formula & space group & method & direct optical absorption onset E$_{onset}$ at 1 μm⁻¹ [eV] & calculated absorption onset energy minus bandgap [eV] & direct optical absorption onset E$_{onset}$ at 10 μm⁻¹ [eV] & absorption coefficient at 589 nm from direct transitions [per μm] & theoretical maximum power conversion efficiency of a 0.5 μm thick solar cell from direct absorption [%] \\
\hline
Ba3PbCl4F4 & P4mm & r2SCAN shifted to the HSE06 gap + SOC & 4.90 & 0.00 & 4.99 & 0.00 & 0.0 \\